Crystal  Symmetry  Theory  Remark  Result
V12Al3C8  P63/mcm  r²SCAN  -  elongation of the equilibrium crystal shape 1.1; flatness of the crystal's equilibrium form 1; area fraction of the dominant facet family in the Wulff shape 42 %; Wulff-shape surface energy Σγ_hkl A_hkl/ΣA_hkl 2.58 J m-2; energy of formation for a particle 5 nanometres in size -0.412 eV/atom; sphericity (Wulff construction) 0.93
Tb10In3Sb3  P-62m  r2SCAN+rVV10  -  elongation of the equilibrium crystal shape 1; flatness of the crystal's equilibrium form 1.16; area fraction of the dominant facet family in the Wulff shape 28 %; Wulff-shape surface energy Σγ_hkl A_hkl/ΣA_hkl 1.24 J m-2; energy of formation for a particle 5 nanometres in size -0.582 eV/atom; sphericity (Wulff construction) 0.97
Bi₃Se₄  R3̄m  r2SCAN+D4  with most of the surface rearranged  elongation of the equilibrium crystal shape 1; flatness of the crystal's equilibrium form 1.76; area fraction of the dominant facet family in the Wulff shape 59 %; Wulff-shape surface energy Σγ_hkl A_hkl/ΣA_hkl 0.18 J m-2; energy of formation for a particle 5 nanometres in size -0.291 eV/atom
Ga₂V₄O₉  P3̄c1  r2SCAN+rVV10  -  elongation of the equilibrium crystal shape 1; flatness of the crystal's equilibrium form 1.12; Wulff-shape surface energy Σγ_hkl A_hkl/ΣA_hkl 1.696 J m-2; energy of formation for a particle 5 nanometres in size -2.353 eV/atom; sphericity (Wulff construction) 0.97
Ba₂Ta₂O₇  Cmcm  r²SCAN  -  elongation of the equilibrium crystal shape 1.26; flatness of the crystal's equilibrium form 1.96; area fraction of the dominant facet family in the Wulff shape 51 %; Wulff-shape surface energy Σγ_hkl A_hkl/ΣA_hkl 0.64 J m-2; energy of formation for a particle 5 nanometres in size -3.205 eV/atom; sphericity (Wulff construction) 0.80
Au4In3Sn2Sb  P3m1  r2SCAN+rVV10  -  elongation of the equilibrium crystal shape 1.03; flatness of the crystal's equilibrium form 1; area fraction of the dominant facet family in the Wulff shape 22 %; Wulff-shape surface energy Σγ_hkl A_hkl/ΣA_hkl 0.802 J m-2; energy of formation for a particle 5 nanometres in size -0.020 eV/atom; sphericity (Wulff construction) 0.98
YTaC₂  R3̄m  r²SCAN  -  elongation of the equilibrium crystal shape 1.04; flatness of the crystal's equilibrium form 1; area fraction of the dominant facet family in the Wulff shape 100 %; Wulff-shape surface energy Σγ_hkl A_hkl/ΣA_hkl 1.314 J m-2; energy of formation for a particle 5 nanometres in size -0.471 eV/atom; sphericity (Wulff construction) 0.81
Y₃Rh₂In₃  P6̄2m  r²SCAN  -  elongation of the equilibrium crystal shape 1; flatness of the crystal's equilibrium form 1.04; area fraction of the dominant facet family in the Wulff shape 47 %; Wulff-shape surface energy Σγ_hkl A_hkl/ΣA_hkl 1.123 J m-2; energy of formation for a particle 5 nanometres in size -0.566 eV/atom; sphericity (Wulff construction) 0.96
NiRh2F9  P321  r²SCAN  -  elongation of the equilibrium crystal shape 1.06; flatness of the crystal's equilibrium form 1; area fraction of the dominant facet family in the Wulff shape 90 %; Wulff-shape surface energy Σγ_hkl A_hkl/ΣA_hkl 0.51 J m-2; energy of formation for a particle 5 nanometres in size -1.781 eV/atom; contribution of {0001} to the surface area of the equilibrium crystal shape (ECS) 6.2 %
Zr₆ON₂  Pnnm  r²SCAN  -  elongation of the equilibrium crystal shape 1.12; flatness of the crystal's equilibrium form 1.04; area fraction of the dominant facet family in the Wulff shape 25 %; Wulff-shape surface energy Σγ_hkl A_hkl/ΣA_hkl 1.91 J m-2; energy of formation for a particle 5 nanometres in size -1.306 eV/atom; sphericity (Wulff construction) 0.96
Li₂HgGeSe₄  I4̄2m  r2SCAN+rVV10  with most of the surface rearranged  elongation of the equilibrium crystal shape 1.01; flatness of the crystal's equilibrium form 1; area fraction of the dominant facet family in the Wulff shape 62 %; Wulff-shape surface energy Σγ_hkl A_hkl/ΣA_hkl 0.47 J m-2; energy of formation for a particle 5 nanometres in size -0.653 eV/atom; sphericity (Wulff construction) 0.93
Ag₂CdSnS₄  Pm  r2SCAN+rVV10  -  elongation of the equilibrium crystal shape 1.08; flatness of the crystal's equilibrium form 1.213; area fraction of the dominant facet family in the Wulff shape 15 %; Wulff-shape surface energy Σγ_hkl A_hkl/ΣA_hkl 0.46 J m-2; energy of formation for a particle 5 nanometres in size -0.282 eV/atom; sphericity (Wulff construction) 0.94
Sc2Sb  P4/nmm  r²SCAN  -  elongation of the equilibrium crystal shape 1; flatness of the crystal's equilibrium form 1.17; Wulff-shape surface energy Σγ_hkl A_hkl/ΣA_hkl 0.987 J m-2; energy of formation for a particle 5 nanometres in size -0.709 eV/atom; sphericity (Wulff construction) 0.90
cobalt distannide  I4/mcm  r²SCAN  -  elongation of the equilibrium crystal shape 1; flatness of the crystal's equilibrium form 1.053; Wulff-shape surface energy Σγ_hkl A_hkl/ΣA_hkl 0.74 J m-2; energy of formation for a particle 5 nanometres in size 0.220 eV/atom
Sc₂Co₃Si  P6₃/mmc  r2SCAN+rVV10  -  elongation of the equilibrium crystal shape 1; flatness of the crystal's equilibrium form 1.09; Wulff-shape surface energy Σγ_hkl A_hkl/ΣA_hkl 2.252 J m-2; energy of formation for a particle 5 nanometres in size -0.285 eV/atom; sphericity (Wulff construction) 0.97
Ge₂Se₃  R3̄m  r2SCAN+rVV10  -  elongation of the equilibrium crystal shape 1; flatness of the crystal's equilibrium form 2.01; Wulff-shape surface energy Σγ_hkl A_hkl/ΣA_hkl 0.29 J m-2; energy of formation for a particle 5 nanometres in size -0.146 eV/atom; sphericity (Wulff construction) 0.85
ScIn  P4/mmm  r²SCAN  -  elongation of the equilibrium crystal shape 1.21; flatness of the crystal's equilibrium form 1; area fraction of the dominant facet family in the Wulff shape 49 %; Wulff-shape surface energy Σγ_hkl A_hkl/ΣA_hkl 1.146 J m-2; energy of formation for a particle 5 nanometres in size -0.352 eV/atom; sphericity (Wulff construction) 0.94
Sc₂HfN₃  P3̄m1  r2SCAN+rVV10  -  elongation of the equilibrium crystal shape 1; flatness of the crystal's equilibrium form 1; area fraction of the dominant facet family in the Wulff shape 100 %; Wulff-shape surface energy Σγ_hkl A_hkl/ΣA_hkl 1.78 J m-2; energy of formation for a particle 5 nanometres in size -2.043 eV/atom; sphericity (Wulff construction) 0.81
Ba₃Mn₂S₆  I4/mmm  r²SCAN  -  elongation of the equilibrium crystal shape 1; flatness of the crystal's equilibrium form 1.27; area fraction of the dominant facet family in the Wulff shape 33 %; Wulff-shape surface energy Σγ_hkl A_hkl/ΣA_hkl 0.407 J m-2; energy of formation for a particle 5 nanometres in size -1.665 eV/atom; sphericity (Wulff construction) 0.92
V₄Zn₅  I4/mmm  r²SCAN  -  elongation of the equilibrium crystal shape 1.07; flatness of the crystal's equilibrium form 1; area fraction of the dominant facet family in the Wulff shape 33 %; Wulff-shape surface energy Σγ_hkl A_hkl/ΣA_hkl 1.78 J m-2; energy of formation for a particle 5 nanometres in size 0.110 eV/atom; sphericity (Wulff construction) 0.95
perovskite CaNbO₃  -  r2SCAN+rVV10  -  elongation of the equilibrium crystal shape 1.05; flatness of the crystal's equilibrium form 1.03; area fraction of the dominant facet family in the Wulff shape 22 %; Wulff-shape surface energy Σγ_hkl A_hkl/ΣA_hkl 1.55 J m-2; energy of formation for a particle 5 nanometres in size -2.969 eV/atom; sphericity (Wulff construction) 0.96
Fe₇Co₂  P3̄m1  r²SCAN  -  elongation of the equilibrium crystal shape 1.02; flatness of the crystal's equilibrium form 1; Wulff-shape surface energy Σγ_hkl A_hkl/ΣA_hkl 2.69 J m-2; energy of formation for a particle 5 nanometres in size 0.130 eV/atom; sphericity (Wulff construction) 0.97
CdAsP  I2₁2₁2₁  r2SCAN+rVV10  -  elongation of the equilibrium crystal shape 1.06; flatness of the crystal's equilibrium form 1.05; area fraction of the dominant facet family in the Wulff shape 51 %; Wulff-shape surface energy Σγ_hkl A_hkl/ΣA_hkl 0.73 J m-2; energy of formation for a particle 5 nanometres in size 0.008 eV/atom; sphericity (Wulff construction) 0.933
Tl₂BaO₂  R3̄m  r²SCAN  -  elongation of the equilibrium crystal shape 1; flatness of the crystal's equilibrium form 3.4; area fraction of the dominant facet family in the Wulff shape 58 %; Wulff-shape surface energy Σγ_hkl A_hkl/ΣA_hkl 0.15 J m-2; energy of formation for a particle 5 nanometres in size -1.477 eV/atom
La₄Os₆O₁₉  I23  r²SCAN  with most of the surface rearranged  elongation of the equilibrium crystal shape 1; flatness of the crystal's equilibrium form 1; Wulff-shape surface energy Σγ_hkl A_hkl/ΣA_hkl 1.413 J m-2; energy of formation for a particle 5 nanometres in size -1.956 eV/atom; sphericity (Wulff construction) 0.98
TiSe  P-6m2  r²SCAN  with most of the surface rearranged  elongation of the equilibrium crystal shape 1.45; flatness of the crystal's equilibrium form 1; area fraction of the dominant facet family in the Wulff shape 69 %; Wulff-shape surface energy Σγ_hkl A_hkl/ΣA_hkl 1.138 J m-2; energy of formation for a particle 5 nanometres in size -1.127 eV/atom; sphericity (Wulff construction) 0.95
magnesium orthotellurate  R3̄  r²SCAN  -  elongation of the equilibrium crystal shape 1.019; flatness of the crystal's equilibrium form 1; area fraction of the dominant facet family in the Wulff shape 44 %; Wulff-shape surface energy Σγ_hkl A_hkl/ΣA_hkl 1.39 J m-2; energy of formation for a particle 5 nanometres in size -2.245 eV/atom; sphericity (Wulff construction) 0.94
Sc₃As₂Se  Immm  r2SCAN+rVV10  -  elongation of the equilibrium crystal shape 1; flatness of the crystal's equilibrium form 1.008; Wulff-shape surface energy Σγ_hkl A_hkl/ΣA_hkl 0.86 J m-2; energy of formation for a particle 5 nanometres in size -1.588 eV/atom; sphericity (Wulff construction) 0.81
MgZrN₂  I4₁/amd  r²SCAN  -  elongation of the equilibrium crystal shape 1; flatness of the crystal's equilibrium form 1.01; area fraction of the dominant facet family in the Wulff shape 42 %; Wulff-shape surface energy Σγ_hkl A_hkl/ΣA_hkl 1.352 J m-2; energy of formation for a particle 5 nanometres in size -1.473 eV/atom; sphericity (Wulff construction) 0.85
YHfSn  P4/nmm  r²SCAN  -  elongation of the equilibrium crystal shape 1; flatness of the crystal's equilibrium form 1.68; area fraction of the dominant facet family in the Wulff shape 41 %; Wulff-shape surface energy Σγ_hkl A_hkl/ΣA_hkl 1.10 J m-2; energy of formation for a particle 5 nanometres in size -0.384 eV/atom; sphericity (Wulff construction) 0.87
TiO  P-62m  r2SCAN+rVV10  -  elongation of the equilibrium crystal shape 1; flatness of the crystal's equilibrium form 1.14; area fraction of the dominant facet family in the Wulff shape 57 %; Wulff-shape surface energy Σγ_hkl A_hkl/ΣA_hkl 2.061 J m-2; energy of formation for a particle 5 nanometres in size -2.701 eV/atom; sphericity (Wulff construction) 0.93
Zr₂Zn  I4/mmm  r²SCAN  -  elongation of the equilibrium crystal shape 1; flatness of the crystal's equilibrium form 1.06; area fraction of the dominant facet family in the Wulff shape 31 %; Wulff-shape surface energy Σγ_hkl A_hkl/ΣA_hkl 1.72 J m-2; energy of formation for a particle 5 nanometres in size 0.075 eV/atom; sphericity (Wulff construction) 0.97